DFT results

formula; space group; case; functional; remark; result
NaLi2IrH6; P-3m1; -; LDA; -; mean electron effective mass 0.55 electron masses
KNiO6I; P312, trigonal; -; RS-DDH; -; "onset of strong absorption (10 per μm) 3.719 eV; reflectance at 589 nm 13.01 %; refractive index at 589 nm 2.128; extinction coefficient at 589 nm 0.000; refractive index at 193 nm 1.774; extinction coefficient at 193 nm 0.884"
Ga2Al2NAs3; P-4m2, tetragonal; (001) biaxial strain, ε = +2.25%; r²SCAN; -; "median energy of the optical transitions 4.769 eV; energy relative to the unstrained cell 8.446 meV/atom; mean in-plane stress, positive in tension 3.027 GPa"
La3CoInS7; P63, hexagonal; in the ferromagnetic phase; r²SCAN; -; largest spin moment on one atom 1.962 μB
Zn3Al3Si2TaO14; P321, trigonal; -; HSE06; -; "lattice constant a 7.736 Å; lattice constant c 4.742 Å; density 4.988 g/cm³; mean distance to the nearest neighbour 1.755 Å"
KGa6; Pm-3m, cubic; -; GGA-PBEsol; doubtful; density of states within about 0.2 eV of the Fermi level 0.376 states/eV per atom
W5Cr4; I4/mmm, tetragonal; -; SevenNet-0 (machine-learned potential); -; formation energy -0.10 eV per atom
HgAsSb; P3m1, trigonal; (0001) biaxial strain, ε = -1%; GGA-PBEsol; -; volume 24.7 Å³ per atom
Mg6S4SeTe; Cm, monoclinic; -; r²SCAN; -; volume 24.9 Å³ per atom
Ba6IrO; P-31m, trigonal; -; HSE06; -; "density of states within about 0.2 eV of the Fermi level 0.672 states/eV per atom; shear modulus (Hill average) 4.26 GPa; Young's modulus (Hill average) 11.49 GPa; elastic constant C11 19.92 GPa; elastic constant C12 6.63 GPa; elastic constant C13 5.02 GPa"
MgCo2BiO6; R3, rhombohedral; 4 GPa; GGA-PBEsol; -; density of states within about 0.2 eV of the Fermi level 0.393 states/eV per atom
AgCu2In5; Cm, monoclinic; -; r2SCAN+SOC; -; calculated band gap 0.00 eV
Cd7MgSeTe7; R3m, rhombohedral; -; GGA-PBEsol; -; volume 33.3 Å³ per atom
LaYScAlO6; R3, rhombohedral; uniaxial [11-20] strain of -0.5%; HSE06; -; calculated smallest direct gap 6.085 eV
RbCuC2; P42/mmc, tetragonal; -; LDA; doubtful: it relaxed to a cell whose proportions differ from the given one's by over 8%; formation energy 0.52 eV per atom
Ga2SeS; P2/m, monoclinic; uniaxial [010] strain of +0.5%; optB86b-vdW; -; calculated band gap 1.25 eV